Calculated properties

Compound & Space group & Case & Theory & Remark & Computed smallest direct gap [eV] & lab value \\
\hline
Al3 In1 P4 & Cm, no. 8 & - & DFT (PBEsol) & - & 1.698 & - \\
Ga4 S1 Se3 & Pmc2$_{1}$, no. 26 & - & HSE06+D3 & - & 2.071 & - \\
Ba2InPbP & P21/m & - & HSEsol & - & 0.560 & - \\
CaCo4Sn6 & - & (001) film, about 9 Å thick (on the ordered crystal's own axes), with Ge for the outermost Sn & DFT (PBEsol) & doubtful: the gap is so narrow that the bands may be crossed or inverted & 0.127 & - \\
Cl2 Cs1 Li1 & P4/nmm, no. 129 & - & DFT (PBEsol) & - & 5.392 & - \\
Ba1 Cd2 K2 Te4 & C2/m, no. 12 & (010) surface plane, 6.9 Å film & HISS & - & 0.740 & - \\
C1 Ge1 Si2 & C2, no. 5 & - & hybrid DFT (HSE06) & - & 0.719 & - \\
Ge1 Li2 S4 Sr1 & I$\bar{4}$2m, no. 121 & (100) surface plane, 16.3 Å film & hybrid DFT (HSE06) & - & 3.338 & bulk Ge1 Li2 S4 Sr1 (tetragonal, I-42m): band gap = 3.75 eV \\
Cd3 S2 Te2 Zn1 & P3m1, no. 156 & (11$\bar{2}$0) surface plane, 8.5 Å film & hybrid DFT (HSE06) & - & 2.426 & - \\
Se1 Te1 Zr1 & P6$_{3}$mc, no. 186 & atomically thin sheet, 1 layer & mBEEF & - & 0.712 & - \\
antifluorite magnesium methanide & - & - & PBEsol+D3(BJ) & - & 1.498 & - \\
Cl6 Hg1 Pt1 & C2/m, no. 12 & atomically thin sheet, 1 layer & HISS & - & 3.133 & - \\